Calculations on RhF$_{2}$* + H* → RhF* + HF* on Si-terminated RhSi(011) (MnP-type, b < a < c) with rev-vdW-DF2 (remark: the saddle is only one stage's, and another may be higher; DFT didn't follow the whole path; a reactant or product has no intact minimum) yield a Rh-F distance in the transition state (breaking bond) of 2.03 Å, a F-H distance in the transition state (forming bond) of 1.47 Å, a magnitude of the transition state's imaginary frequency (rigid slab) of 358 cm-1 and a net Bader charge on the adsorbate in the transition state of -1.44 e.